First-principles data

At the LAK level, hexagonal WHfN₂ in P-6, no. 174 shows a density of states within about 0.4 eV of the Fermi level of 0.106 states/eV per atom.

At the r²SCAN level, hexagonal Ru₃Re in P6₃/mmc, no. 194 shows a density of states within about 0.4 eV of the Fermi level of 0.645 states/eV per atom.

According to GGA-PBE, tetragonal Ti₂HfN₃ in I4/mmm, no. 139 has a density of states within about 0.4 eV of the Fermi level of 0.397 states/eV per atom.

According to GGA-PBE, a neutral Ba interstitial in Ba2AlSb in Amm2 (32-atom cell) (remark: doubtful: the average over energy may be far from the value at the Fermi level itself, and can even change the other way) has a density of states within about 0.4 eV of the Fermi level of 0.666 states/eV per atom.

According to GGA-PBE, the neutral point defect Vac_{Si} in Mn5Si3-type Nb₅Si₃ (32 atoms/cell) has a density of states within about 0.4 eV of the Fermi level of 0.740 states/eV per atom.

At the r²SCAN level, the point defect Ga_{Ge} (next to 2 Ge and 2 Si) in monoclinic CGe₄Si₇ in Cm, no. 8 (25% Ga substitution) shows a density of states within about 0.4 eV of the Fermi level of 0.133 states/eV per atom.

At the RPBE+U level, tetragonal rutile VO₂ shows a density of states within about 0.4 eV of the Fermi level of 0.651 states/eV per atom.

According to r²SCAN+rVV10, the point defect Nb_{Ta} in trigonal MoTaSe₃Te in P3m1, no. 156 (1-in-4 replacement) (remark: doubtful: the cells may differ in a second way, such as a distortion that only some of them made, so their differences needn't come from the stated change) has a density of states within about 0.4 eV of the Fermi level of 0.340 states/eV per atom.

According to rev-vdW-DF2, the point defect Sb_{Te} in rhombohedral PtTe in R-3m, no. 166 (7.14% Sb substitution) has a density of states within about 0.4 eV of the Fermi level of 0.495 states/eV per atom.

According to GFN1-xTB (tight binding), the point defect Cl_{S} (next to 3 Nb) in hexagonal MoNbS₄ in P-6m2, no. 187 (1-in-16 replacement) has a density of states within about 0.4 eV of the Fermi level of 0.402 states/eV per atom.

According to GGA-PBEsol, the point defect O_{N} in hexagonal ordered W₀.₅Mo₀.₅N in P6₃/mmc, no. 194 (6.25% O substitution) has a density of states within about 0.4 eV of the Fermi level of 0.407 states/eV per atom.

According to revTPSS, orthorhombic W₂S₃O₃ in Fmmm, no. 69 has a density of states within about 0.4 eV of the Fermi level of 0.307 states/eV per atom.

At the LDA level, cubic Sn₃Na in Pm-3m, no. 221 shows a density of states within about 0.4 eV of the Fermi level of 0.457 states/eV per atom.

At the GGA-PBEsol level, C substituting for N in ZrN in P63/mmc (5.56% C) shows a density of states within about 0.4 eV of the Fermi level of 0.267 states/eV per atom.

According to RPBE, rhombohedral ordered Sn₀.₃₇₅Si₀.₆₂₅ in R3m, no. 160 has a density of states within about 0.4 eV of the Fermi level of 0.049 states/eV per atom.

At the vdW-DF-cx level, hexagonal ordered Ta₀.₂₅Nb₀.₇₅N in P-6m2, no. 187 shows a density of states within about 0.4 eV of the Fermi level of 0.114 states/eV per atom.

According to r²SCAN+rVV10, a neutral Te-on-Sb antisite (site 2 of 2) in GeGa2Sb2Te7 in P3m1 (36-atom cell) has a density of states within about 0.4 eV of the Fermi level of 0.328 states/eV per atom.

At the GGA-PBE level, the point defect Ga_{Al} (site 2 of 2) in D022 Al₃Zr (1-in-27 replacement) shows a density of states within about 0.4 eV of the Fermi level of 0.358 states/eV per atom.

According to GFN1-xTB (tight binding), the point defect P_{Ge} in rhombohedral ordered Si₀.₈₇₅Ge₀.₁₂₅ in R3, no. 146 (1-in-4 replacement) has a density of states within about 0.4 eV of the Fermi level of 0.224 states/eV per atom.

At the PBE+D3(BJ) level, trigonal MoW₂NbSe₈ in P3m1, no. 156 shows a density of states within about 0.4 eV of the Fermi level of 0.221 states/eV per atom.

At the TPSS level, MgHfB4 in Pmmm shows a density of states within about 0.4 eV of the Fermi level of 0.215 states/eV per atom.

According to GGA-PBE, cubic CdGeFe₄O₈ in F-43m, no. 216 (remark: doubtful) has a density of states within about 0.4 eV of the Fermi level of 0.398 states/eV per atom and a spin polarisation near the Fermi level of -93.05 %.

According to r²SCAN, P substituting for Se (next to 3 Mo) in TaMoS2Se2 in P3m1 (1 in 8) has a density of states within about 0.4 eV of the Fermi level of 0.456 states/eV per atom.

According to GGA-PBEsol, the point defect Pb_{Sn} in rhombohedral SnAgSe₂ in R-3m, no. 166 (25% Pb substitution) has a density of states within about 0.4 eV of the Fermi level of 0.331 states/eV per atom.

At the LDA level, trigonal Sn₂SSeTe₂ in P3m1, no. 156 shows a density of states within about 0.4 eV of the Fermi level of 0.352 states/eV per atom.

According to GGA-PBEsol, the neutral point defect Vac_{Th} in tetragonal ThGeSe in I4/mmm, no. 139 (30 atoms/cell) (remark: doubtful) has a density of states within about 0.4 eV of the Fermi level of 0.373 states/eV per atom.

According to GGA-PBEsol, a neutral In vacancy in AgInSTe in R3m (28-atom cell) has a density of states within about 0.4 eV of the Fermi level of 0.417 states/eV per atom.

At the GGA-PBEsol level, the point defect Zn_{Fe} (next to 8 Fe) in cubic CoFe₇ in Im-3m, no. 229 (7.14% Zn substitution) (remark: doubtful) shows a density of states within about 0.4 eV of the Fermi level of 0.775 states/eV per atom.

According to PBE+rVV10L, trigonal FeMg₂ClBr₅ in P3m1, no. 156 has a density of states within about 0.4 eV of the Fermi level of 0.289 states/eV per atom, a spin polarisation near the Fermi level of -99.84 % and a largest spin moment on one atom of 3.494 μB.

At the r²SCAN level, the neutral point defect Vac_{Sn} in trigonal SnGe₅ in P3m1, no. 156 (24 atoms/cell) shows a density of states within about 0.4 eV of the Fermi level of 0.218 states/eV per atom.

According to GGA-PBEsol, tetragonal ordered NaIn₀.₅Al₀.₅ in I-4m2, no. 119 has a density of states within about 0.4 eV of the Fermi level of 0.206 states/eV per atom.

At the GGA-PBE level, tetragonal NiFeO₂ in P4/mmm, no. 123 (remark: doubtful) shows a density of states within about 0.4 eV of the Fermi level of 0.902 states/eV per atom and a spin polarisation near the Fermi level of -76.39 %.